Calculations on FeHf2PtSb2(1 1 0) surface (I-42d) (6.6 Å thick film) with DFT-PBEsol yield a largest local spin magnetic moment μ_spin of 1.140 μB.
With DFT-r2SCAN, we obtain for ordered Ta0.5Nb0.5N(11-20) surface (P-6m2) (8.8 Å thick film) a calculated band-gap energy of 0.00 eV.
With WC, we obtain for Cu3Ge4La2Mn (P-4m2) a DOS near EF (about ±0.4 eV) of 0.399 states/eV per atom, a spin polarization P close to the Fermi level of -5.94 % and a largest local spin magnetic moment μ_spin of 3.798 μB.
Calculations on Co2Ga5Sr(1 0 0) surface (Immm) (4.0 Å thick film) with DFT-HSE06 yield a calculated band-gap energy of 0.00 eV.
Calculations on Hf4MgNi6Ti (Imm2) with MACE-MPA-0 (machine-learned potential) yield a vt (polycrystal) of 1.990 km/s and a Debye temperature from elastic constants of 266.7 K.
Calculations on the (110) surface of Li2MgIn (Fm-3m) (11.7 Å film) with HSE12s+SOC yield a work function of 3.79 eV.
Calculations on a neutral Ag vacancy in Ru6IrAg (P4/mmm) (32-atom cell) with DFT-r2SCAN yield an average outward displacement of the defect's nearest neighbors of -0.093 Å and a max. displacement of host atoms of 0.131 Å.
Calculations on CaIn2Ni2(1 0 0) surface (I4/mmm) (4.3 Å thick film) with HISS yield a calculated band-gap energy of 0.00 eV.
Calculations on Au5Hg2Pd2 (C2/m) with PET-OMAD-S (machine-learned potential) yield a V/N of 17.0 Å3/atom.
With DFT-r2SCAN, we obtain for ordered Ba2As0.5P0.5 (P4/mmm) a DOS near EF (about ±0.2 eV) of 0.609 states/eV per atom.
Calculations on CLiNS(0 1 0) surface (Pnma) (3.6 Å thick film) with r2SCAN+D3(BJ)-ATM yield a surface energy of 0.18 J/m2.
Calculations on CdSbO3 (R3) with DFT-PBEsol yield an effective mass of electrons of 1.31 m₀.
With DFT-r2SCAN, we obtain for LaPdRuSi2 (I-4m2) a V/N of 17.9 Å3/atom.
With PET-OMAD-S+D3(BJ) (machine-learned potential), we obtain for AlGa2Se4Te2Tl3 (Cm) a V/N of 27.6 Å3/atom.
With DFT-PBEsol, we obtain for Mg4In2AsPN8 (Pm) an ε(0) of 9.7.
Calculations on Ba2CaIn2Sb4(0 1 0) surface (C2/m) (5.1 Å thick film) with DFT-HSE06 (remark: doubtful: this k-mesh is coarse for a metal) yield a CBM depth below vacuum of 3.26 eV.
With DFT (LDA), we obtain for CaCl6Mn (C2) a directionally averaged hole effective mass (harmonic mean) of 2.586 m₀ and a largest local spin magnetic moment μ_spin of 3.083 μB.
With DFT-PBEsol, we obtain for Rh2Zn (I4/mmm) a lattice parameter a of 2.713 Å and a unit-cell parameter c of 10.93 Å.
With DFT-r2SCAN, we obtain for AsCrTi(10-10) surface (P-62m) (5.7 Å thick film) (remark: doubtful) a calculated band-gap energy of 0.00 eV.
Calculations on neutral interstitial zirconium (Zr(i)) in MoS8SnZr2 (C2/m) (24-atom cell, μi = μi(pure element)) with DFT-PBEsol yield a formation energy E_f of -3.60 eV.
Calculations on Br substituting for S in 1T-VS2 (P-3m1) (1 in 18) with PET-OMat-S (machine-learned potential) (remark: doubtful: it includes the strain energy of another functional's geometry) yield a substitution energy E_sub of -0.46 eV.
With PET-OMAD-S (machine-learned potential), we obtain for Ag4Pt7 (C2/m) a V/N of 15.5 Å3/atom.
With mBEEF, we obtain for a neutral vacant platinum site (Va(Pt)) in Al6BaPt (P4/mmm) (supercell size: 32 atoms) a DOS near EF (about ±0.4 eV) of 0.290 states/eV per atom.
With DFT-r2SCAN, we obtain for a neutral vacant sodium site (Va(Na)) (site 2 of 2) in AgF6Na2Sc (R3) (supercell size: 30 atoms) an average outward displacement of the defect's nearest neighbors of 0.196 Å and a max. displacement of host atoms of 0.483 Å.